According to DFT-r2SCAN, monoclinic Mo2 O5 Zn1 (Cm) has a density of 6.20 g/cm³, an energy above competing phases of 50 meV/atom and a cohesive energy of 5.33 eV/atom. At the r2SCAN+U+rVV10 level, VSbO4Se (P1) shows a density of 5.27 g/cm³ and an energy above competing phases of 62 meV/atom. According to DFT-r2SCAN, tetragonal B1 Mn3 (P42/n) has a density of 7.10 g/cm³, a cohesive energy of 4.13 eV/atom and a states at Fermi level of 0.578 per eV per atom. According to r2SCAN+rVV10, hexagonal Al1 Be4 C2 N1 (P63mc) has a density of 2.72 g/cm³, an energy above competing phases of 67 meV/atom and a cohesive energy of 5.51 eV/atom. According to r2SCAN+U, triclinic B1 F24 Fe7 (P1) has a density of 3.33 g/cm³ and an energy above competing phases of 59 meV/atom. According to DFT-r2SCAN, Mg2Ga2O3 (Pm) has a density of 4.73 g/cm³, an energy above competing phases of 67 meV/atom, a cohesive energy of 4.66 eV/atom and a states at Fermi level of 0.06 per eV per atom. At the DFT-r2SCAN level, cubic O6 Sb1 Y3 (I213) shows a density of 5.30 g/cm³, an energy above competing phases of 128 meV/atom and a cohesive energy of 6.37 eV/atom. At the DFT-r2SCAN level, triclinic B1 Ga2 Mo1 (P-1) shows a density of 7.47 g/cm³, an energy above competing phases of 157 meV/atom, a cohesive energy of 4.50 eV/atom and a states at Fermi level of 0.29 per eV per atom.